Calculations on the gas-phase dissociative electron attachment e⁻ + SiH3(NEtMe) → SiH2(NEtMe)⁻ + H with B2GP-PLYP-D3(BJ)//ωB97X-D3(BJ) (remark: not checked against measurements) yield a thermodynamic energy threshold E_thr at 0 K of 2.70 eV.
Calculations on RuO4 on clean Cu2O(111) (molecularly adsorbed at 0.81 per nm²) with r²SCAN+rVV10 (remark: not checked against measurements; partly dissociated, with a bond stretched by over 18%; a bond of the surface opens) yield an adsorption energy, defined as E(adsorbate/surface) − E(surface) − E(free adsorbate) of -2.55 eV.
With transition-state theory on rev-vdW-DF2//r²SCAN+rVV10, we obtain for the reaction SiMe2Cl2 → SiMe2Cl* + Cl* (SiMe2Cl2 = dichlorodimethylsilane) on a-Al2O3 with an OH site density of 7.2 sites/nm² (1.11 nm² surface unit cell, gas-phase pressure of 10 Pa) (remark: this method missed its lab check on sticking probabilities; a lower path may exist; a product has no bond to the surface, and might desorb; one patch of a glass that a learned potential made; the product can fall back, so it assumes a further step that takes 1 s; the slab has a lower form; with estimated vibrations) a common logarithm of the net per-site reaction rate in s⁻¹ at 150 °C, competition from other reactions ignored of -6.0, a common logarithm of the net per-site reaction rate in s⁻¹ at 250 °C, competition from other reactions ignored of -5.0, a common logarithm of the net per-site reaction rate in s⁻¹ at 350 °C, competition from other reactions ignored of -4.5 and a common logarithm of the net per-site reaction rate in s⁻¹ at 450 °C, competition from other reactions ignored of -5.3.
Calculations on a Mo atom (bonded to 6 C) of intact adsorbed Mo(CO)6 on bare TiN (100) substrate (adsorbate coverage of 0.86 per nm²) with r²SCAN ΔSCF on r²SCAN+rVV10 geometries (remark: not checked against measurements; less sure for a transition metal in a compound) yield a vacuum-referenced Mo 3d5/2 binding-energy shift from Mo bonded to 6 C in gas-phase molybdenum hexacarbonyl (using the adsorbate-free surface's work function) of -3.36 eV, an initial-state part of the Mo 3d5/2 shift (relative to Mo bonded to 6 C in gaseous hexacarbonylmolybdenum, after adding the adsorbate-free surface's work function) of -1.25 eV and a final-state (screening) part of the Mo 3d5/2 shift (relative to Mo bonded to 6 C in gaseous hexacarbonylmolybdenum, after adding the adsorbate-free surface's work function) of -2.11 eV.
Calculations on the gas-phase reaction Mo(NEt2)6 + NH3 → Mo(NH2)(NEt2)5 + HNEt2 with r²SCAN-D4//PBE0-D3(BJ) (remark: not checked against measurements; a species has a lower, rearranged form) yield a reaction enthalpy change, ΔH_rxn (298 K) of -18.8 kJ mol⁻¹.
With harmonic transition-state theory on optB88-vdW//rev-vdW-DF2, we obtain for the CHCHCCH2O* + O* → CHCHCCHO* + OH* step on the (10-15) surface of Ru (remark: the same calculation in rev-vdW-DF2 missed its lab check on barriers) a common logarithm of the rate constant of the forward reaction in s⁻¹ per site, at 200 °C and unit coverages of -3.1, a common logarithm of the rate constant of the forward reaction in s⁻¹ per site, at 300 °C and unit coverages of -0.2, a common logarithm of the rate constant of the forward reaction in s⁻¹ per site, at 400 °C and unit coverages of 1.9 and a log10 of the reverse reaction rate per site in s⁻¹ at unit coverages and 300 °C of -0.7.
Calculations on the gas-phase dissociative electron attachment e⁻ + Zr(OMe)2 → Zr(OMe) + OCH3⁻ with B2GP-PLYP-D3(BJ)//ωB97X-D3(BJ) (remark: not checked against measurements; a ground state's spin is unsure; spin-contaminated) yield a thermodynamic energy threshold E_thr at 0 K of 3.48 eV.
With r²SCAN+rVV10//rev-vdW-DF2, we obtain for the reaction CH2CHCH* → CHCHCH* + H* on Ni/Si-terminated NiSi(111) (remark: not checked against measurements) a ΔE_rxn (species adsorbed separately) of -0.37 eV.
With GGA-PBEsol, we obtain for tetragonal ZrO2 (zirconia) (P4_2/nmc) (tetragonal structure, in shear on (010) along [100], other stresses relaxed) a Cauchy shear stress τ under 1.4% shear deformation of 2.36 GPa, a Cauchy shear stress τ under 3.5% shear deformation of 5.86 GPa and a Cauchy shear stress τ under 7% shear deformation of 11.4 GPa.
Calculations on the reaction O-[C5H13O2Si]* + HfCp(NMe2)3 → O-Hf(C5H5)(NMe2)2* + [C5H13O2Si]NMe2 (HfCp(NMe2)3 = (cyclopentadienyl)tris(dimethylamido)hafnium) at a full inhibitor layer of trimethoxy(propyl)silane (bound by Si(nPr)(OMe)3 + H* → SiC5H13O2* + CH4O; 2.8 per nm²), less one molecule per cell, on a-SiO2 with an OH site density of 4.1 sites/nm² (1.45 nm² surface unit cell, gas-phase pressure of 10 Pa) with transition-state theory on optB88-vdW//r²SCAN+rVV10 (remark: not checked against measurements; an unconfirmed saddle; one patch of a glass that a learned potential made; the slab has a lower form; with estimated vibrations) yield a log10 of the rate constant from the adsorbed state in s⁻¹ at 250 °C of -16.0.
With r²SCAN+rVV10, we obtain for the etch step F2(g) → F (on a further Si and a further Si) + F (on the site's own Si), with the surface's Si-Si parted (the first reaction of F2 near the Si-Si back bond of (*Si)2SiF2; once the site has reacted with 1 F2) on dimer-reconstructed Si(100)-(2×1) surface with each dimer atom capped by one F (1.18 nm² slab cell) (remark: this method missed its lab check on barriers; another bond may react more easily; the saddle may be that of another motion) a reaction barrier with respect to the adsorbed reactant of 0.04 eV, a transition-state energy relative to the separated reactants of -0.14 eV, an Eb,rev of 5.89 eV and a maximum energy climb along the reaction path, from any state to a later one of 0.04 eV.
Calculations on the gas-phase dissociative ionization e⁻ + AlH(OSiMe3) → AlH + OSiMe3⁺ (rearranged) + 2 e⁻ with B2GP-PLYP-D3(BJ)//ωB97X-D3(BJ) (remark: not checked against measurements) yield a thermodynamic energy threshold E_thr at 0 K of 10.31 eV.
Calculations on the gas-phase reaction WCp(CO)2(NO) → WCp(CO)(NO) + CO with PBE0-D3(BJ) yield a r(W-C), leaving ligand, reactant geometry of 1.973 angstrom, a total Wiberg-Mayer bond order to the dissociating ligand of 1.06, a relaxed stretching force constant of the bond being broken of 327 N/m, a net Bader charge on the leaving group in the reactant of -0.34 e and an electronic dissociation energy with fragments kept at their geometries in the reactant of 298 kJ mol⁻¹.
With HSE06-D3(BJ)//r²SCAN+rVV10, we obtain for the etch reaction MgF2(s) + Hhfac(g) → MgF(hfac)(g) + HF(g) of bulk MgF2 (P42/mnm) (remark: only r2SCAN+rVV10 has a lab check's verdict) an overall reaction energy per removed atom of 3.31 eV.
With r²SCAN, we obtain for the Mg_Zn-F_O complex in monoclinic InGaZnO4 (IGZO) (P2/m) (Ga and Zn ordered in rows, charge +1, on the O site with 1 Zn at 1.98 Å and 3 In at 2.15 to 2.17 Å, atom: O with 2 Ga at 1.89 Å, 1 Mg at 1.95 Å and 1 Zn at 2.40 Å, 2.0 Å from the defect) a ground-state partial charge on oxygen from Bader analysis of -1.37 e and a defect-induced change in the Bader charge on oxygen of -0.07 e.
With transition-state theory on rev-vdW-DF2//r²SCAN+rVV10 (no better than guessing on published processes), we obtain for the initial uptake of bis(diethylamino)silane after the inhibitor aniline (100 Pa; a layer with a one-molecule gap in each cell wherever it stays) on bare W(110) versus amorphous SiO2 with 4.1 OH per nm² (precursor at 10 Pa) (remark: this method missed its lab check on sticking probabilities; first steps on ideal surfaces, not a film's selectivity; one patch of a glass that a learned potential made; the reference surface relaxed to a lower form; the slab has a lower form; this approach missed its lab check on selectivity; uptake on W(110) may be too high) a log10 of the ratio of the uptake rate on W(110) to that on SiO2 at 150 °C of 0.4, a log10 of the ratio of the uptake rate on W(110) to that on SiO2 at 250 °C of 1.7 and a log10 of the ratio of the uptake rate on W(110) to that on SiO2 at 350 °C of 2.7.